Computed values

Formula  Symmetry  System  Theory  Mean radial displacement of the defect's first coordination shell (positive outward) [Å]  Maximum displacement of a host atom from its unrelaxed position [Å]
LiAlSi  P4/nmm  neutral Li-on-Si antisite, 24-atom cell  DFT-r2SCAN  0.123  0.411
Hf3SSe4Te  P3m1, No. 156  neutral Se_S center, 36-atom supercell  PBE+D3(BJ)  0.033  0.037
tetragonal lead monoxide  -  neutral Va_Pb center, 32-atom supercell  rev-vdW-DF2  0.213  0.213
AuYO2  P63/mmc, No. 194  neutral Y_Au center, biaxial ε_∥ = -1.5% on (0001), 32 atoms/cell  DFT-PBE  0.087  0.170
Si3Ge3N8  R3, No. 146  neutral Va_Ge center, 28-atom supercell  DFT-PBEsol  0.001  0.124
Al2AsSb  R3m  neutral Al vacancy (next to 1 As and 3 Sb), 28-atom cell  DFT-PBEsol  -0.375  0.438
Al2CoRh  P4/mmm, No. 123  neutral Al_Rh center, 32-atom supercell  DFT-r2SCAN  0.016  0.073
cubic zirconium oxide  -  neutral Va_Zr center, 24-atom supercell  DFT-PBE  0.118  0.118
ZnPS3  C2/m  neutral Zn-on-P antisite, 30-atom cell  PBE+D3(BJ)  0.283  0.512
WNbS2Se2  P3m1, No. 156  neutral Va_Se center (next to 3 W), 24-atom supercell  PBE+D3(BJ)  -0.055  0.066
β-ZrSi  Cmcm  neutral Zr-on-Si antisite, 28-atom cell  DFT-PBE  0.091  0.188
Al3PAs2  P3m1, No. 156  neutral Va_P center (site 1 of 2), 36-atom supercell  DFT (LDA)  -0.189  0.394